potassium silver chloride KAg2Cl3 (Immm)
functional: GAM
bulk modulus B0: 22 GPa

Al2Na2Po3Te (Fmm2)
functional: PET-MAD-S 1.6 (machine-learned potential)
bulk modulus B0: 23 GPa

hafnium iridium aluminum silicide Hf3IrAl3Si2 (P-62m)
functional: PBEsol
bulk modulus B0: 155 GPa

Bi2O2Te (bismuth oxytelluride) (I4/mmm)
functional: PBEsol
bulk modulus B0: 81 GPa

SnSrTeO6 (P312)
functional: HSE06
bulk modulus B0: 99 GPa

SnPb3SeTe3 (P4/mmm)
functional: GAM
bulk modulus B0: 32 GPa

intermetallic AgCu4Sn (F-43m)
functional: PET-MAD-S 1.6 (machine-learned potential)
bulk modulus B0: 113 GPa

lithium aluminum germanide LiAlGe (F-43m)
functional: AM05
bulk modulus B0: 60 GPa

monoclinic RbCN (Cc)
functional: PBEsol
bulk modulus B0: 10 GPa

intermetallic Pd2Ga3 (P-3m1)
functional: PBEsol
bulk modulus B0: 122 GPa

InPbSb2 (R-3m)
functional: PET-OMat-S (machine-learned potential)
bulk modulus B0: 52 GPa

AlBaAs2O8 (P-3m1)
functional: PBEsol
bulk modulus B0: 73 GPa

InGa4AlN6 (P3m1)
functional: PET-OMAD-S (machine-learned potential)
bulk modulus B0: 170 GPa

calcium cadmium selenide CaCdSe2 (P4/mmm)
functional: MACE-MPA-0 (machine-learned potential)
bulk modulus B0: 50 GPa

intermetallic Mo3RhAl4 (Cmmm)
functional: PBEsol
bulk modulus B0: 187 GPa

LuYGe2O7 (C2)
functional: MACE-MPA-0 (machine-learned potential)
bulk modulus B0: 126 GPa

InGeTe (R-3m)
functional: rVV10
bulk modulus B0: 29 GPa

Mo2RhPt (Pmmm)
functional: PBEsol
bulk modulus B0: 299 GPa

Ag3NaRb2Cs2S4 (Fmm2)
functional: PET-OMat-S (machine-learned potential)
bulk modulus B0: 20 GPa

TaLi3SSe3 (R3m)
functional: PET-MAD-S 1.6+D3(BJ) (machine-learned potential)
bulk modulus B0: 11 GPa

titanium palladium sulfide TiPdS2 (P-6m2)
functional: PBEsol
bulk modulus B0: 103 GPa

sodium strontium indium bromide NaSr2InBr6 (R3)
functional: PBEsol
bulk modulus B0: 20 GPa

WTi3CN (Amm2)
functional: PET-MAD-S 1.6 (machine-learned potential)
bulk modulus B0: 230 GPa

intermetallic Y2RuNiZn (Imm2)
functional: HSE06
bulk modulus B0: 100 GPa